Simulation summary

formula & symmetry & system & theory & remark & result \\
\hline
Ga2InB2P5(11-20) surface & #160 & 7.3 Å film & mBEEF & - & IP 5.53 eV \\
Ti3Hf3Ge2Si & #157 & - & r2SCAN+SOC & - & density of states within about 0.4 eV of the Fermi energy 0.559 states/eV per atom \\
ZnHg3CdTe5(100) surface & #44 & 9.1 Å film & r2SCAN meta-GGA & - & IP 5.20 eV \\
MgZrZn2 & Fm-3m & - & HSEsol & - & theoretical VBM–CBM gap 0.00 eV \\
W2Zr13Hf3P18 & #1 & middle pair & vdW-DF3-opt2 & - & density of states within about 0.4 eV of the Fermi energy 0.486 states/eV per atom \\
LaCrOSe2 & C2/m & (010) surface, 3.9 Å film & DFT (PBEsol) & - & WF 4.63 eV \\
NiFe3Mn & #160 & - & HSE06 hybrid DFT & doubtful: it includes the strain energy of another functional's geometry & E_f 0.48 eV/atom \\
Al6Au2Pd(100) surface & #71 & 4.2 Å film & DFT (PBEsol) & - & surface formation energy 1.32 J m-2 \\
Zn4HgS3Te2 & #8 & neutral S vacancy (site 2 of 3), 30-atom cell, from the pure elements & AM05 & doubtful: it includes the strain energy of another functional's geometry & formation enthalpy 4.05 eV \\
ZrTa3C4 & I4/mmm & neutral C vacancy (next to 5 Ta and 1 Zr), 40-atom cell, from the pure elements & HSE06 hybrid DFT & doubtful: it includes the strain energy of another functional's geometry & formation enthalpy 0.51 eV \\
Y8As3Te4S & #166 & neutral antisite S on the Te sublattice (site 1 of 2), 32-atom cell & DFT (PBEsol) & - & density of states within about 0.4 eV of the Fermi energy 0.375 states/eV per atom \\
Ni2CoV2Si4 & #156 & - & r2SCAN meta-GGA & - & density of states within about 0.2 eV of the Fermi energy 0.395 states/eV per atom; spin polarisation of the electronic states near the Fermi level 54.79 %; max. atomic spin moment ms 0.739 Bohr magnetons \\